First-principles data

When electrons in AuGe2S2 in C2/m is calculated with r2SCAN+SOC (remark: The undoped crystal's own electrons and holes change the coefficient by 10 μV/K or more up to 10²¹ per cm³ at 300 K, up to 10²¹ at 600 K and up to 10²¹ at 900 K, and the second set's often at heavier doping and lower temperature too. Those values, of which some even have their sign reversed, hang on the overlap, and on giving electrons and holes the same relaxation time. r2SCAN can close a real gap. HSE06 gives these bands no gap), the S at carrier concentration 1e+18 cm⁻³ and T = 300 K is 20 μV/K, the S at carrier concentration 1e+19 cm⁻³ and T = 300 K is 20 μV/K, the S at carrier concentration 1e+20 cm⁻³ and T = 300 K is 21 μV/K and the S at carrier concentration 1e+21 cm⁻³ and T = 300 K is 11 μV/K.